Calculated properties

## antiperovskite Ni₃CdN
r²SCAN+rVV10 results
magnetic moment: 0.00 Bohr magnetons per atom